Simulation summary

Task: estimate the OFR2 result for ordered NpAs$_{0.75}$P$_{0.25}$ [Im-3m] (remark: doubtful: it includes the strain energy of another functional's geometry).
Answer: energy of mixing from NpAs and NpP in the Pm-3m structure 9.988 meV/atom

Task: estimate the PBEsol result for ordered NpAs$_{0.25}$P$_{0.75}$ [Im-3m] (remark: doubtful: the cell and its end members may not have kept one structure).
Answer: energy of mixing from NpAs and NpP in the Pm-3m structure 12.96 meV/atom